Relaxed structures from a DFT study of an adlayer of acac on Ir(100)

They can include metastable forms and reference structures, such as a clean host or a free molecule. Learned potentials proposed many of the starting structures, and made any amorphous part.

A slab (C30H42Ir80O12), relaxed in rev-vdW-DF2 with the first 48 atoms held:
164
Lattice="10.9144 0 0 0 10.9144 0 0 0 27.5" pbc="T T F"
Ir 0 0 6
Ir 2.729 0 6
Ir 5.457 0 6
Ir 8.186 0 6
Ir 0 2.729 6
Ir 2.729 2.729 6
Ir 5.457 2.729 6
Ir 8.186 2.729 6
Ir 0 5.457 6
Ir 2.729 5.457 6
Ir 5.457 5.457 6
Ir 8.186 5.457 6
Ir 0 8.186 6
Ir 2.729 8.186 6
Ir 5.457 8.186 6
Ir 8.186 8.186 6
Ir 1.364 1.364 7.929
Ir 4.093 1.364 7.929
Ir 6.822 1.364 7.929
Ir 9.55 1.364 7.929
Ir 1.364 4.093 7.929
Ir 4.093 4.093 7.929
Ir 6.822 4.093 7.929
Ir 9.55 4.093 7.929
Ir 1.364 6.822 7.929
Ir 4.093 6.822 7.929
Ir 6.822 6.822 7.929
Ir 9.55 6.822 7.929
Ir 1.364 9.55 7.929
Ir 4.093 9.55 7.929
Ir 6.822 9.55 7.929
Ir 9.55 9.55 7.929
Ir 0 0 9.859
Ir 2.729 0 9.859
Ir 5.457 0 9.859
Ir 8.186 0 9.859
Ir 0 2.729 9.859
Ir 2.729 2.729 9.859
Ir 5.457 2.729 9.859
Ir 8.186 2.729 9.859
Ir 0 5.457 9.859
Ir 2.729 5.457 9.859
Ir 5.457 5.457 9.859
Ir 8.186 5.457 9.859
Ir 0 8.186 9.859
Ir 2.729 8.186 9.859
Ir 5.457 8.186 9.859
Ir 8.186 8.186 9.859
Ir 9.567 1.339 11.826
Ir 1.373 1.379 11.848
Ir 4.099 1.353 11.831
Ir 6.836 1.396 11.833
Ir 1.379 4.062 11.824
Ir 4.116 4.094 11.81
Ir 9.561 4.091 11.801
Ir 1.347 6.798 11.773
Ir 4.112 6.818 11.8
Ir 6.795 6.822 11.83
Ir 9.536 6.82 11.82
Ir 1.362 9.575 11.783
Ir 4.086 9.574 11.803
Ir 6.809 9.553 11.801
Ir 9.522 9.55 11.821
Ir 6.84 4.117 11.872
Ir 2.716 5.467 13.606
Ir 0.006 8.176 13.588
Ir 2.693 8.183 13.551
Ir 8.202 0.005 13.667
Ir 0.044 2.694 13.678
Ir 2.699 2.749 13.708
Ir 5.492 2.705 13.669
Ir 8.153 2.762 13.683
Ir 0.048 5.439 13.673
Ir 5.473 5.459 13.744
Ir 8.213 5.465 13.723
Ir 5.418 8.188 13.665
Ir 8.177 8.228 13.675
Ir 0.018 10.858 13.729
Ir 2.749 10.87 13.7
Ir 5.477 10.907 13.705
H 9.492 6.889 15.018
O 9.313 2.708 15.403
O 3.832 2.752 15.489
H 2.777 5.159 15.579
H 3.227 6.963 15.562
O 8.042 0.134 15.714
O 0.078 5.183 15.749
O 7.615 8.125 15.714
O 4.917 8.39 15.701
O 2.597 0.139 15.786
O 5.471 5.401 15.817
C 8.919 6.215 15.765
C 0.206 10.674 15.848
C 5.658 10.669 15.802
H 6.87 2.686 16.142
H 0.716 7.338 16.117
H 1.925 8.619 16.097
H 5.074 0.592 16.238
H 1.469 3.122 16.22
C 3.176 6.042 16.174
H 10.351 0.43 16.262
C 1.528 0.077 16.45
C 8.016 7.135 16.404
C 5.027 9.435 16.377
C 7.034 10.831 16.418
C 10.008 5.584 16.461
C 10.801 9.299 16.473
H 7.374 4.283 16.585
C 0.999 8.284 16.587
C 8.913 2.798 16.673
C 4.519 5.684 16.671
C 3.493 2.747 16.774
C 7.507 3.226 16.866
H 2.46 6.207 16.986
C 2.113 3.188 17.111
O 9.743 9.101 17.058
H 5.398 2.085 17.306
H 10.794 2.202 17.272
H 2.122 4.237 17.437
C 4.428 2.36 17.706
C 9.817 2.483 17.652
H 1.193 8.069 17.652
C 7.579 7.09 17.826
H 3.531 8.872 17.797
C 4.505 9.381 17.781
C 1.632 0.145 17.94
H 1.69 2.622 17.943
H 7.148 3.064 17.885
C 10.244 5.615 17.939
H 6.535 7.414 17.895
C 7.251 10.822 17.892
C 4.774 5.618 18.036
H 8.283 0.21 18.103
H 2.602 0.552 18.238
H 0.276 5.121 18.185
H 4.441 10.373 18.238
H 5.738 5.21 18.334
H 7.656 6.088 18.254
H 10.303 6.669 18.26
H 7.117 9.799 18.274
H 6.533 0.554 18.43
H 0.817 0.724 18.401
H 8.218 7.776 18.404
H 5.168 8.757 18.401
H 1.547 10.041 18.355
H 9.435 5.144 18.504
O 2.767 6.558 18.964
C 9.755 2.492 19.1
C 3.913 6.071 19.098
C 4.39 2.319 19.151
H 2.836 3.78 19.633
H 8.165 3.916 19.594
O 5.382 1.846 19.749
O 10.765 2.114 19.726
H 7.705 2.228 19.8
H 2.377 2.11 19.946
C 8.547 2.931 19.902
C 3.224 2.813 19.978
C 4.511 6.001 20.495
H 5.215 5.165 20.612
H 5.062 6.937 20.694
H 3.557 2.895 21.019
H 8.84 2.975 20.957
H 3.708 5.926 21.238
